Computed values

Au3Yb (Pmmn, #59), (100) surface, slab thickness = 7.4 Å by HSE06 → work function 3.96 eV
CoMn3 (P63/mmc, #194), (0001) surface, slab thickness = 7.8 Å by PBEsol → calculated energy gap 0.00 eV
In2CuAgAu2 (P-4m2, #115), neutral antisite Au on the Ag sublattice, supercell size: 24 atoms by PBEsol → DOS within ~0.4 eV of EF 0.363 states/eV per atom
In2Zn4Zr3 (C2/m, #12), (001) surface, slab thickness = 14.7 Å by r2SCAN+D3(BJ)-ATM → work function 4.15 eV
Ag2K2GeSe4 (Fddd, #70), (010) surface, slab thickness = 10.2 Å by r2SCAN → mean nearest-neighbour distance 2.599 Å, film thickness (nucleus to nucleus) 9.757 Å, minimum interatomic distance 2.348 Å
Ca3InN3 (P63/m), neutral Ca vacancy, 28-atom cell by HSE06 → calculated E_gap (HOMO-LUMO) 0.097 eV, total spin magnetic moment of the cell 2 Bohr magnetons, largest atomic spin magnetic moment 0.710 Bohr magnetons
InNi5V (P4/mmm, #123) by r2SCAN → DOS within ~0.4 eV of EF 0.685 states/eV per atom
orthorhombic CuSrO2, Lu substitutional on Sr, sublattice concentration 1/8 by SOGGA11 → DOS within ~0.4 eV of EF 0.229 states/eV per atom
InNi2Pu2 (P4/mbm, #127), (100) surface, slab thickness = 10.6 Å by HSEsol (remark: not the ground state) → calculated energy gap 0.00 eV
SnZrO4 (C2/c, #15), (001) surface, slab thickness = 7.6 Å by HSE06 → VBM depth below vacuum 7.42 eV
Rh4InLiO8 (F-43m, #216), neutral F interstitial, pure-element reservoirs, 28-atom supercell by r2SCAN → E_form -1.14 eV
Ga3MnCa3Ge2 (P-62m, #189) by r2SCAN → cell volume per atom 20.7 Å³ per atom
PtSe2 (R-3m, #166), ultrathin sheet, 3L by r2SCAN+rVV10 → conduction band minimum below the vacuum level 4.64 eV
Hf4ZrSTe9 (Cm), sheet, 1 layer by r2SCAN+D3(BJ)-ATM → DOS within ~0.2 eV of EF 0.165 states/eV per atom
RhW (P4/mmm, #123), (101) surface, slab thickness = 11.2 Å by r2SCAN → work function 5.17 eV
Zn7Ti2Sc4 (R3m, #160) by PBEsol+DMFT → calculated energy gap 0.00 eV